First-principles data

TiVO₄ (Cm, no. 8) by r2SCAN+U → ρ 3.99 g cm⁻³
ZnSb₂ (P4₃2₁2, no. 96) by r2SCAN+rVV10 → ρ 6.39 g cm⁻³, E_coh 2.41 eV atom⁻¹
Hf₅O₂N₅ (C2/m, no. 12) by r2SCAN → ρ 11.86 g cm⁻³, energy above the convex hull of competing phases 60 meV atom⁻¹, E_coh 7.44 eV atom⁻¹, DOS at the Fermi level 0.08 per eV per atom
Sn₃TeS₆ (C2, no. 5) by r2SCAN+rVV10 → ρ 4.30 g cm⁻³, energy above the convex hull of competing phases 30 meV atom⁻¹, E_coh 3.57 eV atom⁻¹
ZrNb₆In (R3̄m, no. 166) by r2SCAN+rVV10 → ρ 8.47 g cm⁻³, E_coh 6.14 eV atom⁻¹, DOS at the Fermi level 1.258 per eV per atom
CoMnO₂ (I4̄2d, no. 122) by r2SCAN+U → ρ 4.83 g cm⁻³, energy above the convex hull of competing phases 19 meV atom⁻¹
OF2 (Aea2) by r2SCAN+rVV10 → ρ 2.16 g cm⁻³, E_coh 1.56 eV atom⁻¹
HfB2O5 (P-1) by r2SCAN → ρ 5.54 g cm⁻³, E_coh 7.12 eV atom⁻¹
Be₄Si₁₁H₂₁ (P1̄, no. 2) by r2SCAN → ρ 1.03 g cm⁻³, energy above the convex hull of competing phases 36 meV atom⁻¹, E_coh 3.21 eV atom⁻¹
NbAsO4 (Pna21) by r2SCAN → ρ 4.79 g cm⁻³, energy above the convex hull of competing phases 32 meV atom⁻¹, E_coh 5.62 eV atom⁻¹
Pt₂ThSe₄ (Cmmm, no. 65) by r2SCAN+rVV10 → ρ 9.09 g cm⁻³, energy above the convex hull of competing phases 243 meV atom⁻¹, E_coh 5.05 eV atom⁻¹, DOS at the Fermi level 0.23 per eV per atom
AlB2 (P6/mmm) by r2SCAN → ρ 3.19 g cm⁻³, energy above the convex hull of competing phases 18 meV atom⁻¹, E_coh 5.36 eV atom⁻¹, DOS at the Fermi level 0.12 per eV per atom [expt.: density = 3.19 g/cm³ (298 K)]
KCuO₂ (Pmmm, no. 47) by r2SCAN → ρ 3.98 g cm⁻³, energy above the convex hull of competing phases 31 meV atom⁻¹, E_coh 3.74 eV atom⁻¹
TiRe₂Al (Fm3̄m, no. 225) by PBEsol → ρ 12.93 g cm⁻³, energy above the convex hull of competing phases 232 meV atom⁻¹, DOS at the Fermi level 1.16 per eV per atom
ZnAl₂SiN₄ (I4̄, no. 82) by r2SCAN → ρ 4.10 g cm⁻³, energy above the convex hull of competing phases 37 meV atom⁻¹, E_coh 5.32 eV atom⁻¹
ZrHgCd₂ (P4/mmm, no. 123) by r2SCAN → ρ 10.17 g cm⁻³, energy above the convex hull of competing phases -6 meV atom⁻¹, E_coh 2.23 eV atom⁻¹, DOS at the Fermi level 0.74 per eV per atom